Computed values

When Mn2VS3 (space group #193) is calculated with r2SCAN+rVV10, the calculated band gap is 1.3 eV.